monoclinic intermetallic RhCo6Ni [Pm]
functional: TPSS
remark: doubtful: it includes the strain energy of another functional's geometry
formation energy: 0.0 eV per atom

tetragonal barium lead tin hydride (Ba2PbSnH8) [P4mm]
functional: PBE+D3
remark: doubtful: it includes the strain energy of another functional's geometry
formation energy: -0.1 eV per atom